Simulation summary

ordered ZnGeAs$_{1.5}$P$_{0.5}$ [C2]
functional: r²SCAN
mean distance from the Zn site to its 4 nearest neighbours: 2.428 Å